First-principles data

Formula, Case, Method, ⁶⁹Ga quadrupolar coupling constant C_Q [MHz], N↑ − N↓ in the atom's Voronoi cell [electrons]
gallium nitride, "interstitial iron (Fe_i), charge +2, spin 2, about Cs symmetry, nucleus: Ga with 4 N at 1.84 to 2.20 Å and 1 Fe at 2.31 Å, 2.31 Å from the atom with the most spin", r2SCAN on HSE06 geometries, -56.8, -0.008